Computed values

Crystal  Space group  Method  Calculated self-trapped electron level above the VBM (any SOC correction included in the gap) [eV]
O6PaRb2Ta  #194  derived from HSE06, and from the study of self-trapping (r2SCAN, with the carrier's self-interaction removed), with any spin-orbit correction  2.48
Lu2Mo3O12  Pbcn  derived from HSE06, and from the study of self-trapping (r2SCAN, with the carrier's self-interaction removed), with any spin-orbit correction  3.66
Bi2K3O12P3  #15  derived from HSE06, and from the study of self-trapping (r2SCAN, with the carrier's self-interaction removed), with any spin-orbit correction  1.62
lanthanum orthotellurate  #1  derived from HSE06, and from the study of self-trapping (r2SCAN, with the carrier's self-interaction removed), with any spin-orbit correction  2.07